Simulation summary

We ran r2SCAN on C14 Laves phase Tc2Tb and found that its states at the Fermi level is 1.12 per eV per atom.